r2SCAN meta-GGA run on Ba1 O6 Pb1 W2 [Fm-3m] (remark: doubtful: the cell and its end members may not have kept one structure) finished: ΔE_mix vs. Pm-3m BaWO3 and Pm-3m PbWO3 = 1.112 meV atom⁻¹